According to r²SCAN+U, monoclinic Na3Ni2ScO6 in C2/m has a mean Bader charge on sodium atoms of 0.86 e, a mean Bader charge on nickel atoms of 1.41 e, a mean Bader charge on scandium atoms of 2.06 e and a mean Bader charge on oxygen atoms of -1.24 e. At the r²SCAN+rVV10 level, trigonal Nb3SeCl7 in P3m1 shows a mean Bader charge on niobium atoms of 1.63 e, a mean Bader charge on selenium atoms of -0.64 e and a mean Bader charge on chlorine atoms of -0.61 e. According to r²SCAN+rVV10, La2PtSe in R-3m has a mean Bader charge on lanthanum atoms of 1.60 e, a mean Bader charge on platinum atoms of -1.82 e and a mean Bader charge on selenium atoms of -1.38 e. According to r²SCAN, orthorhombic Ni8Zn2As in Immm has a mean Bader charge on nickel atoms of -0.04 e, a mean Bader charge on zinc atoms of 0.25 e and a mean Bader charge on arsenic atoms of -0.15 e. According to r²SCAN, Mg2Co3MnS8 in R-3m has a mean Bader charge on magnesium atoms of 1.66 e, a mean Bader charge on cobalt atoms of 0.86 e, a mean Bader charge on manganese atoms of 1.34 e and a mean Bader charge on sulfur atoms of -0.91 e. At the r²SCAN+rVV10 level, monoclinic Ba2PdCl6 in P21/c shows a mean Bader charge on barium atoms of 1.62 e, a mean Bader charge on palladium atoms of 0.65 e and a mean Bader charge on chlorine atoms of -0.65 e. At the r²SCAN level, Ba6Fe25S27 in P-4m2 shows a mean Bader charge on barium atoms of 1.50 e, a mean Bader charge on iron atoms of 0.86 e and a mean Bader charge on sulfur atoms of -1.13 e. At the r²SCAN level, rhombohedral BaRhCu2 in R3m shows a mean Bader charge on barium atoms of 1.22 e, a mean Bader charge on rhodium atoms of -0.82 e and a mean Bader charge on copper atoms of -0.20 e. At the r²SCAN+U level, rhombohedral RbK2PuI6 in R3 shows a mean Bader charge on rubidium atoms of 0.84 e, a mean Bader charge on potassium atoms of 0.85 e, a mean Bader charge on plutonium atoms of 1.83 e and a mean Bader charge on iodine atoms of -0.73 e. According to r²SCAN, ScSe2 in C2/m has a mean Bader charge on scandium atoms of 1.79 e and a mean Bader charge on selenium atoms of -0.90 e. At the r²SCAN+rVV10 level, PbThF6 in P2/c shows a mean Bader charge on lead atoms of 1.65 e, a mean Bader charge on thorium atoms of 3.04 e and a mean Bader charge on fluorine atoms of -0.78 e. At the r²SCAN level, tetragonal ZrNi2Pd in P4/mmm shows a mean Bader charge on zirconium atoms of 1.67 e, a mean Bader charge on nickel atoms of -0.43 e and a mean Bader charge on palladium atoms of -0.81 e. According to r²SCAN+rVV10, monoclinic AgAl2Te3Br in Cm has a mean Bader charge on silver atoms of 0.22 e, a mean Bader charge on aluminum atoms of 2.04 e, a mean Bader charge on tellurium atoms of -1.19 e and a mean Bader charge on bromine atoms of -0.75 e. According to r²SCAN+U, monoclinic K2LiMn(CO3)(PO4) in P21/m has a mean Bader charge on potassium atoms of 0.86 e, a mean Bader charge on lithium atoms of 0.92 e, a mean Bader charge on manganese atoms of 1.57 e, a mean Bader charge on carbon atoms of 2.34 e, a mean Bader charge on phosphorus atoms of 3.86 e and a mean Bader charge on oxygen atoms of -1.49 e. At the r²SCAN+U level, hulsite (Fe3O2(BO3)) shows a mean Bader charge on iron atoms of 1.63 e, a mean Bader charge on boron atoms of 2.41 e and a mean Bader charge on oxygen atoms of -1.46 e. At the r²SCAN+U level, BaSrCeCrO6 in P1 shows a mean Bader charge on barium atoms of 1.57 e, a mean Bader charge on strontium atoms of 1.63 e, a mean Bader charge on cerium atoms of 2.29 e, a mean Bader charge on chromium atoms of 2.10 e and a mean Bader charge on oxygen atoms of -1.27 e. At the r²SCAN+U level, hexagonal cesium manganese fluoride shows a mean Bader charge on cesium atoms of 0.91 e, a mean Bader charge on manganese atoms of 1.64 e and a mean Bader charge on fluorine atoms of -0.85 e. At the r²SCAN level, monoclinic SrLaC4 in C2/m shows a mean Bader charge on strontium atoms of 1.54 e, a mean Bader charge on lanthanum atoms of 1.92 e and a mean Bader charge on carbon atoms of -0.86 e. At the r²SCAN level, orthorhombic CaLaPdPt in Amm2 shows a mean Bader charge on calcium atoms of 1.37 e, a mean Bader charge on lanthanum atoms of 1.45 e, a mean Bader charge on palladium atoms of -1.25 e and a mean Bader charge on platinum atoms of -1.57 e. At the r²SCAN+rVV10 level, trigonal HgGaBr in P3m1 shows a mean Bader charge on mercury atoms of -0.02 e, a mean Bader charge on gallium atoms of 0.62 e and a mean Bader charge on bromine atoms of -0.59 e. At the r²SCAN level, Zr2Ir in I4/mcm shows a mean Bader charge on zirconium atoms of 1.17 e and a mean Bader charge on iridium atoms of -2.35 e. According to r²SCAN+U, Tl2HgUBr6 in P1 has a mean Bader charge on thallium atoms of 0.72 e, a mean Bader charge on mercury atoms of 0.03 e, a mean Bader charge on uranium atoms of 2.25 e and a mean Bader charge on bromine atoms of -0.62 e. At the r²SCAN level, V4Fe5Al in P4/mmm shows a mean Bader charge on vanadium atoms of 0.85 e, a mean Bader charge on iron atoms of -0.99 e and a mean Bader charge on aluminum atoms of 1.53 e. According to r²SCAN, orthorhombic CaMg3In7 in Cmcm has a mean Bader charge on calcium atoms of 1.26 e, a mean Bader charge on magnesium atoms of 1.41 e and a mean Bader charge on indium atoms of -0.78 e.